DFT results

formula & space group & case & method & remark & vacuum work function [eV] \\
\hline
tetragonal CaGe2Pt4 & P4_2/mnm & (001) surface plane, 9.8 Å thick film & HSE06 & - & 4.4 \\
Hf3Si2 & P4/mbm & (100) surface, 14.0 Å film & BEEF-vdW & - & 4.1 \\
Ag4Al5 & I4/mmm & (100) surface, 12.8 Å film & r2SCAN & - & 4.2 \\
hexagonal Ir3Ni & P-6m2 & (11-20) surface plane, 5.4 Å thick film & BLYP & - & 4.2 \\
tetragonal InPtRh2 & I4/mmm & (100) surface plane, 4.0 Å thick film & r2SCAN+SOC & - & 4.8 \\
cubic MnRuVZn & F-43m & (110) surface plane, 4.2 Å thick film & r2SCAN & doubtful & 4.7 \\
In2AlSb3 & Pmmn & (100) surface, 7.5 Å film & LDA & - & 4.3 \\
SrCu & R-3m & (11-20) surface, 4.3 Å film & BEEF-vdW & - & 2.9 \\